DFT results

SiGeS4 (Pccm), 1 + 1 superlattice / r2SCAN+rVV10 (remark: doubtful: it includes the strain energy of another functional's geometry) / formation energy: -0.6 eV/atom